Computed values

We ran r2SCAN+rVV10//rev-vdW-DF2 on the reaction Si2H6* → 2 SiH3* on Ru(0001) precovered with 1.9 acac per nm² (1.59 nm² cell, acac: acetylacetonate) (remark: the same calculation in rev-vdW-DF2 missed its lab check on clean surfaces' barriers; a bond is so stretched that an adsorbate may be little more than its pieces; the barrier may be too high, as the path starts above the reactants' lowest state; an earlier saddle may be higher) and found that its reverse activation barrier from the separately adsorbed products is 1.20 eV.

We ran RPBE//rev-vdW-DF2 on H2O2* → OOH* + H* on Rh(111) at a MeCp precoverage of 1.9 nm⁻² (1.57 nm² cell) (remark: an adsorbed state may be short-lived) and found that its reverse activation barrier from the separately adsorbed products is 0.69 eV.

We ran rev-vdW-DF2 on the reaction HCl* → Cl* + H* on Ru/Si-terminated CsCl-type RuSi(110) precovered with 8.2 Cl per nm² (0.97 nm² cell) (remark: this method missed its lab check on clean surfaces' barriers; the surface itself rearranges; the layer rearranges into a higher form than its reference, and a lower one may exist; the layer rearranges into a lower form than its reference; the layer has a lower arrangement that the search missed; the search may have missed a lower arrangement of the layer) and found that its reverse activation barrier from the separately adsorbed products is 0.34 eV.

When the conversion of adsorbed NH3 to adsorbed NH2 plus adsorbed hydrogen on Ir(111) covered beforehand by 1.9 hfac per nm² (1.61 nm² cell, hfac: hexafluoroacetylacetonate) is calculated with r2SCAN+rVV10//rev-vdW-DF2 (remark: the same calculation in rev-vdW-DF2 missed its lab check on clean surfaces' barriers; the layer rearranges into a higher form than its reference, and a lower one may exist), the reverse activation barrier from the separately adsorbed products is 1.38 eV.

We ran rev-vdW-DF2 on the reaction WCl6* + Si* → WCl5* + SiCl* on Si-terminated tetragonal WSi2(112) precovered with 14.5 Si per nm² (1.24 nm² cell) (remark: this method missed its lab check on clean surfaces' barriers; the surface itself rearranges; the layer rearranges into a lower form than its reference; the search may have missed a lower arrangement of the layer) and found that its reverse activation barrier from the separately adsorbed products is 2.48 eV.

When the reaction SiH3CH3* → SiH2CH3* + H* on Si-terminated NbSi2(10-12) precovered with 6.5 Br per nm² (1.53 nm² cell) is calculated with r2SCAN+rVV10//rev-vdW-DF2 (remark: the same calculation in rev-vdW-DF2 missed its lab check on clean surfaces' barriers; the surface itself rearranges), the reverse activation barrier from the separately adsorbed products is 1.07 eV and the apparent activation barrier, referenced to the gas-phase reactant is 0.50 eV.

When SiH2I2* dissociation into SiH2I* and I* on Si-terminated CoSi2(111) with 9.0 preadsorbed Cl atoms per nm² (1.12 nm² cell) is calculated with RPBE//rev-vdW-DF2 (remark: the surface itself rearranges; the layer rearranges into a higher form than its reference, and a lower one may exist; may include a further rebuilding of the surface; only an estimate, as no saddle converged; the top lies below the separated reactants or products), the reverse activation barrier from the separately adsorbed products is -0.55 eV.

When the surface step SiH3CH3(ads) → CH3(ads) + SiH3(ads) on Co/Si-terminated CoSi(100) with a preadsorbed Cp coverage of 1.9 nm⁻² (1.56 nm² cell) is calculated with RPBE//rev-vdW-DF2, the reverse activation barrier from the separately adsorbed products is 1.11 eV and the apparent activation barrier, referenced to the gas-phase reactant is 0.84 eV.

When the surface reaction CH3OH_ads → CH3O_ads + H_ads on Mo(110) with 8.9 × 10¹⁴ cm⁻² of preadsorbed Cl (1.12 nm² cell) is calculated with r2SCAN+rVV10//rev-vdW-DF2 (remark: the same calculation in rev-vdW-DF2 missed its lab check on clean surfaces' barriers; the layer rearranges into a higher form than its reference, and a lower one may exist), the reverse activation barrier from the separately adsorbed products is 1.74 eV.

When the reaction H2* → 2 H* on Si-terminated Mo3Si(110) precovered with 17.7 H per nm² (1.35 nm² cell) is calculated with RPBE//rev-vdW-DF2 (remark: the layer rearranges into a higher form than its reference, and a lower one may exist; an adsorbed state may be short-lived; the search may have missed a lower arrangement of the layer), the reverse activation barrier from the separately adsorbed products is 0.33 eV.